DFT results

HSE06 on r2SCAN geometries run on amorphous multicomponent oxide with In, Ga and Zn cations in a mole ratio of 4:2:3, O atom (bonded to 2 In and 1 Zn; 3.69 Å from the defect) at interstitial H (charge -1; as a hydroxyl; nearest metals Zn at 2.7 Å, Ga at 2.7 Å, Zn at 2.7 Å, In at 2.8 Å and In at 3.0 Å) (remark: such values missed their lab check; a learned potential made the glass; metals trap two of the electrons, and in HSE06 such forms are almost never as stable as charge +1; includes a lasting rearrangement of the glass) finished: nuclear quadrupole coupling constant C_Q of ¹⁷O = 4.79 MHz
a collision-limit estimate on PBE0-D3(BJ) run on gas-phase reaction ZnCl(OtBu) → ZnCl + OtBu (remark: not checked against measurements) finished: maximum possible log10 k∞ at 200 °C, k∞ in s⁻¹ = -18.4, maximum possible log10 k∞ at 300 °C, k∞ in s⁻¹ = -11.9, maximum possible log10 k∞ at 400 °C, k∞ in s⁻¹ = -7.4
r2SCAN-D4//ωB97X-D3(BJ) run on the gas-phase dissociative electron attachment e⁻ + GeMe2Br → GeMe2⁻ + Br (remark: not checked against measurements) finished: thermochemical threshold Eth(0 K) = 2.13 eV
r2SCAN ΔSCF on r2SCAN+rVV10 geometries run on dried amorphous SiO2 surface with strained, exposed Si and a free OH density of 1.4 nm⁻², surface Si atom (bonded to 3 O, and to F of the adsorbate; 1.5 Å below the adsorbate-free surface's top heavy atom) beside reacted XeF2 (split into FXe (on O) and F (on Si)), areal coverage of 0.69 per square nanometer (remark: its lab check passed, but had no case like this; one small patch, and a learned potential made the glass; the surface is metastable, as it has a lower form; other products may be lower) finished: Si 2p3/2 BE (vs. E_vac of the adsorbate-free surface, one-point calibration to experiment) = 109.37 eV, ΔEB(Si 2p3/2) relative to the substrate line = 0.56 eV, Si 2p3/2 XPS shift due to initial-state effects, measured from the substrate's own peak = 0.25 eV, final-state term of ΔEB(Si 2p3/2) relative to the substrate peak = 0.31 eV
LAK on r2SCAN geometries run on InGaZnO4 (amorphous, low density, 4.75 g/cm³), Zn atom (with a share of the trapped electrons; neighbours O at 1.91 Å; nearest metal Zn at 2.35 Å; 4.54 Å from the defect) at an O vacancy holding one H (charge -1; as H on metal; the missing O was bonded to 1 In, 2 Ga and 1 Zn; nearest metals Ga at 1.9 Å, Ga at 2.2 Å, In at 2.3 Å, Ga at 2.9 Å and Zn at 3.0 Å) (remark: such values missed their lab check; a learned potential made the glass; metals trap two of the electrons, and in HSE06 such forms are almost never as stable as charge +1) finished: C_Q (e²qQ/h) of ⁶⁷Zn = -47.6 MHz, quadrupole asymmetry parameter η = 0.10
r2SCAN ΔSCF on r2SCAN+rVV10 geometries run on Al2O3 (amorphous, 7.2 surface F per nm²), surface O atom (bonded to 2 Al; 2.3 Å below the adsorbate-free surface's top heavy atom) beside reacted InMe3 (split into C2H6In (on F) and CH3 (on Al)), areal coverage of 0.90 per square nanometer (remark: its lab check passed, but had no case like this; one small patch, and a learned potential made the glass; the surface is metastable, as it has a lower form; other products may be lower) finished: O 1s BE (vs. E_vac of the adsorbate-free surface, one-point calibration to experiment) = 536.06 eV, ΔEB(O 1s) relative to the substrate line = -1.66 eV, O 1s XPS shift due to initial-state effects, measured from the substrate's own peak = -1.71 eV, final-state term of ΔEB(O 1s) relative to the substrate peak = 0.05 eV
PBEsol ΔSCF on r2SCAN+rVV10 geometries run on Ru(0001), with a quarter layer of O in hcp hollows (2×2), F atom (bonded to W; one of 4 alike) of intact adsorbed WF6, coverage 0.99 per nm² (remark: not checked against measurements; partly dissociated, with a bond stretched by over 18%; a bond of the surface opens) finished: F 1s CLS vs. W-bonded F in gas-phase WF6 (WF of the adsorbate-free surface added) = -4.43 eV
scalar-relativistic LDA run on isolated system of one neutral phosphorus atom and one neutral potassium atom, lowest electronic state found, classical scattering, repulsive part of the potential, vs. center-of-mass energy (remark: not checked against measurements) finished: elastic momentum-transfer cross section Qm at 100 eV = 3.33 Å², elastic momentum-transfer cross section Qm at 300 eV = 1.89 Å², elastic momentum-transfer cross section Qm at 1000 eV = 0.809 Å², elastic momentum-transfer cross section Qm at 3000 eV = 0.349 Å²
RPBE run on CsCl-type RhAl(110) / Si-terminated fluorite NiSi2(111) junction, listed from the bottom up, strained by up to 1.4%, each crystal's close-packed rows turned from the last one's by 9° (remark: the same calculation in r2SCAN missed its lab check; an idealized interface) finished: work of adhesion Wad of the RhAl (lower)/NiSi2 (upper) interface = 1.79 J m⁻²
LAK on r2SCAN geometries run on amorphous multicomponent oxide with In, Ga and Zn cations in a mole ratio of 4:1:1, O atom (bonded to 2 In and 1 Ga at 1.90 to 2.09 Å), pristine, quenched model 3 (remark: such values missed their lab check; a learned potential made the glass) finished: nuclear quadrupole coupling constant C_Q of ¹⁷O = 4.38 MHz
r2SCAN+rVV10 run on Cl-covered monoclinic HfO2(-111), 9.2 Cl atoms/nm², reaction Hf(hfac)* + Cl* + Hhfac(g) → Hf(hfac)2* + HCl(g) at a top Hf atom (originally bonded to 4 O and 3 Cl), 1.31 nm² surface cell (remark: not checked against measurements; includes the strain of a crowded layer; may include a rearrangement of the surface) finished: reaction energy for uptake of the ligand = -0.41 eV
r2SCAN+rVV10 run on initially bare Si(100), with buckled dimers (p(2×2)), after adsorbing 5.1 HBr per nm², 1.18 nm² cell (remark: a rebuilt layer, which a real surface needn't reach; from a provisional projection) finished: mean Br-Si ICOHP for added bromine bonded to 1 Si = -6.39 eV, mean ICOBI per Br–Si bond, added Br with 1 Si neighbours = 0.93
transition-state theory on optB88-vdW//r2SCAN+rVV10 run on pristine (100) surface of TiN, H2O adsorbed on a full inhibitor layer of aniline (bound by aniline → C6H6N* + ½ H2; 4.5 per nm²), 1.78 nm² supercell (remark: r2SCAN+rVV10 missed its lab check on layers' densities and losses) finished: Arrhenius desorption activation energy of the intact molecule at 250 °C = 1.08 eV, base-10 logarithm of the rate constant for desorption of the intact molecule in s⁻¹ at 150 °C = 4.1, base-10 logarithm of the rate constant for desorption of the intact molecule in s⁻¹ at 250 °C = 6.6, base-10 logarithm of the rate constant for desorption of the intact molecule in s⁻¹ at 350 °C = 8.2, base-10 logarithm of the rate constant for desorption of the intact molecule in s⁻¹ at 450 °C = 9.4
r2SCAN+rVV10//rev-vdW-DF2 run on O2(a) → 2 O(a) step on a CoSi2(111) slab with Si termination (remark: the same calculation in rev-vdW-DF2 missed its lab check; it probably has a faster way to split; no saddle, as the path falls straight to the products; a reactant or product has no intact minimum) finished: apparent barrier along the proposed path, referenced to the gas-phase reactant = -2.06 eV
ωB97M-V//ωB97X-D3(BJ) run on gas-phase dissociative electron attachment e⁻ + Ru(MeCp)(NH2) → Ru(NH2) + MeCp⁻ (remark: not checked against measurements) finished: thermochemical threshold Eth(0 K) = 2.78 eV
DD-RSH-CAM run on aluminum nitride, Ti interstitial (remark: a lower state may be missing; less sure for a partly filled d or f shell; this method missed its lab check) finished: (+/0) level relative to the valence band maximum = 5.63 eV, (+/0) level's depth below the conduction band minimum = 0.76 eV
r2SCAN-D4/SMD//B3LYP-D4 with no outer waters run on the aqueous equilibrium [Ru(H2O)6]³⁺ + C5H5N ⇌ [Ru(C5H5N)(H2O)5]³⁺ + H2O, ligand, in any protonation state: pyridine (remark: the same calculation in ωB97M-V/SMD missed its lab check; the method's mean absolute error on like measurements is 8.8 log units) finished: log10 of the stability constant at 25 °C = 11.2
transition-state theory on rev-vdW-DF2//r2SCAN+rVV10 run on clean Mo(110) surface, reaction C4H11OSi* + H2 → SiMe3(OMe) + H* at a full inhibitor layer of methoxytrimethylsilane (bound by SiMe3(OMe) → SiC4H11O* + ½ H2; 2.6 per nm²), 10 Pa gas pressure, 1.54 nm² cell (remark: r2SCAN+rVV10 missed its lab check on layers' densities and losses; a barrierless path may exist; a higher saddle may lie on the way; a lower path may exist; the saddle covers only part of the step) finished: log10 of the back-reaction rate constant in s⁻¹ at 250 °C = 8.8, log10 of the reactive sticking coefficient at 250 °C = -4.4
RPBE run on C_i at the Σ5 (310)[001] STGB of CsCl-type RuAl, A = 0.84 nm² per solute (remark: not checked against measurements) finished: solute-induced change in the work of separation per solute atom in the Rice-Wang model, solute staying where cleavage leaves it (negative = embrittling) = -0.70 eV
PBE0-D3(BJ)//ωB97X-D3(BJ) run on gas-phase dissociation AlCl3(SMe2) → AlCl2(SMe2) + Cl (remark: not checked against measurements) finished: energy required to break the bond at T = 0 K = 5.13 eV
DFT-HSE06 run on 4H-SiC (space group P63mc), interstitial Ti finished: shortest Ti–C separation, defect charge +4 = 1.96 angstrom, shortest Ti–C separation, defect charge +3 = 1.97 angstrom, shortest Ti–C separation, defect charge +2 = 2.09 angstrom, shortest Ti–C separation, defect charge +1 = 2.12 angstrom, shortest Ti–C separation, defect charge 0 = 2.13 angstrom
r2SCAN ΔSCF on HSE06 geometries run on Si4O5N2 on Si(001), Si atom (bonded to 1 O at 1.67 Å, 1 N at 1.78 Å and 2 Si at 2.37 to 2.40 Å; 0.7 Å into the Si from the interface) in a stack (remark: atoms' shifts narrowly missed their lab check; one small model of the interface; the frozen core made Si's shifts 12% too large in test molecules) finished: core-level shift (CLS) of Si 2p from its mean binding energy at interior sites of the silicon layer = 1.89 eV
HISS run on monoclinic zirconia, Te atom occupying an O lattice site, O site with Zr coordination number 4 and average bond distance 2.21 Å, supercell moment 0 μB for charge +4, 1 μB for charge +3 (remark: it has rearranged away from the named sites; one charge is never the lowest (negative U); an unsure charge correction; the host also self-traps holes; such values missed their lab check) finished: luminescence band width at 0 K for capture of a hole by the defect with charge +3 = 0.58 eV
r2SCAN+rVV10 run on I on S's site in free-standing monolayer 1T-SnS2 (remark: a lower bound, as the guest's own compounds aren't counted; not checked against measurements) finished: defect formation energy in the neutral charge state, Sn-rich limit, elemental solid I reference = 0.24 eV, defect formation energy in the neutral charge state, S-rich limit, elemental solid I reference = 0.93 eV
PBEsol on rescaled r2SCAN geometries run on NiSi2 (space group Fm-3m), free-standing 0.62 nm thick (111) film, 6 atomic layers, both faces Si-terminated and cut 0.78 Å above the next Ni layer, with 8 N atoms/nm² adsorbed in an ordered layer on the top face, 300 K, current along [10-1] (remark: not checked against measurements; for the clean film: a slightly lower magnetic state may exist) finished: ballistic conductance relative to the clean film along the same crystal direction = 0.649
scalar-relativistic Hartree-Fock run on isolated system of one neutral sulfur atom and one neutral chlorine atom, lowest electronic state found, classical scattering, repulsive part of the potential, vs. center-of-mass energy (remark: not checked against measurements) finished: elastic momentum-transfer cross section Qm at 100 eV = 3.32 Å², elastic momentum-transfer cross section Qm at 300 eV = 1.86 Å², elastic momentum-transfer cross section Qm at 1000 eV = 0.804 Å², elastic momentum-transfer cross section Qm at 3000 eV = 0.343 Å²
RPBE//rev-vdW-DF2 run on Co(cyclo[CCHCHCHCH])(CO)2 adsorbed on Co/Si-terminated CoSi(100) (remark: the same calculation in rev-vdW-DF2 missed its lab check; some starts fell apart, so it may be short-lived) finished: formation energy relative to Co(s), CH4(g), H2O(g) and H2(g) = 9.65 eV
LAK on r2SCAN geometries run on amorphous In-Ga-O with In:Ga = 1:1, O atom (bonded to 1 In and 2 Ga at 1.82 to 2.44 Å), pristine, quenched model 4 (remark: such values missed their lab check; a learned potential made the glass) finished: nuclear quadrupole coupling constant C_Q of ¹⁷O = 4.79 MHz
RPBE run on single Ir adatom at a densely packed step edge of Rh(100) (remark: the same calculation in r2SCAN+rVV10 missed its lab check on barriers) finished: terrace hopping barrier, upper terrace = 1.142 eV, ledge diffusion barrier, hopping at the foot of the step = 0.840 eV, descent saddle-point energy for the hop mechanism, relative to the upper-edge adsorption site = 1.354 eV, step-edge (Ehrlich–Schwoebel) barrier for interlayer hopping, descent saddle minus terrace saddle = 0.303 eV, Eex for descent of the step (from the upper edge) = 0.842 eV, step-edge (Ehrlich–Schwoebel) barrier for interlayer exchange, descent saddle minus terrace saddle = -0.210 eV
transition-state theory on optB88-vdW//r2SCAN+rVV10 run on clean W(110) surface, reaction SiMe3Cl → SiMe3* + Cl* (SiMe3Cl = chlorotrimethylsilane), 10 Pa gas pressure, 1.13 nm² cell (remark: r2SCAN+rVV10 missed its lab check on sticking probabilities) finished: base-10 logarithm of the unimolecular rate constant from the adsorbed state in s⁻¹ at 250 °C = 6.6
r2SCAN+rVV10//rev-vdW-DF2 run on the reaction CH3C(O)2N* → CH3C(O)O* + N* on Cu(111) (remark: the same calculation in rev-vdW-DF2 missed its lab check) finished: reaction barrier measured from the adsorbed reactant = 0.32 eV
r2SCAN+rVV10 run on supported cluster of 5 gold atoms on bare β-Si3N4(0001), adsorbed without reacting with the surface (remark: this method missed its lab check; the surface is metastable, as it has a lower form; the flat form isn't level) finished: energy of the heaped or upright form less the flat-lying form = -0.02 eV